First-principles data

crystal  symmetry  case  functional  remark  result
WSi  P4/nmm  +1% uniaxial deformation along [100]  r²SCAN  -  lowest optical phonon at the zone centre (negative if imaginary) 171.9 cm⁻¹
Ti4AuAg  Cmmm  -  HISS+SOC  -  calculated band gap 0.0 eV
CaZn2Al2  P4/nmm  -  PBEsol  -  bulk modulus 65 GPa
KBrCl2  R-3m  -  r²SCAN  without LO-TO splitting  highest zone-center phonon frequency 272 cm⁻¹
Sn4SSe2Te  Pmm2  -  HSE06  -  formation energy -0.3 eV per atom
RuNi2Ge3  P4/mmm  -  PBEsol  -  density of states within about 0.4 eV of the Fermi level 0.425 states/eV per atom; highest zone-centre vibration of the computed cell 241.5 cm⁻¹
Sc4N2O3  C2/m  -  OFR2  doubtful: it includes the strain energy of another functional's geometry  formation energy -2.8 eV per atom
In2Ga3P2As3  Imm2  -  r²SCAN  -  lowest optical phonon at the zone centre (negative if imaginary) 51.49 cm⁻¹
Hf2N2S  P-3m1  -  PBEsol  -  volume 14 Å³ per atom
CuGeSbTe  R3m  -  HSE06  -  lowest optical phonon at the zone centre (negative if imaginary) 42.67 cm⁻¹
La2Zn2PSbO2  P4mm  -1.5% uniaxial strain along [100]  r²SCAN  -  lattice constant c 9.352 Å; density 6.276 g/cm³; mean distance to the nearest neighbour 2.456 Å; shortest distance from La to its first shell of neighbours 2.366 Å; longest distance from La to its first shell of neighbours 2.398 Å; mean transverse strain 0.387 %
YCu4Zn2  I4/mmm  -  PBEsol  -  density of states within about 0.2 eV of the Fermi level 0.462 states/eV per atom; shear modulus (Hill average) 44.37 GPa; Young's modulus (Hill average) 118.3 GPa; elastic constant C11 179.3 GPa; elastic constant C12 106.1 GPa; elastic constant C13 67.34 GPa
Cd5SSe4  R3m  -  PBEsol+D3(BJ)  -  mean electron effective mass 0.06 electron masses
Zr4AuCu  Cmmm  -  AM05  doubtful: it includes the strain energy of another functional's geometry  formation energy -0.3 eV per atom
Sn2GeSi9  P3m1  -  rMS-RPBEl  -  calculated band gap 0.0 eV
CaSr3S4  P4/mmm  biaxially strained by -1.5% in the (100) plane  r²SCAN+D3(BJ)-ATM  without LO-TO splitting  highest zone-center phonon frequency 301 cm⁻¹